According to r2SCAN, KC2N2I (C2/m) has a minimum first-shell distance around K of 2.846 Å and a longest center-to-vertex distance in the K coordination polyhedron of 2.908 Å. According to HSE06, CuAuK₂Se₂ (#12) has a minimum first-shell distance around K of 3.322 Å and a longest center-to-vertex distance in the K coordination polyhedron of 3.651 Å.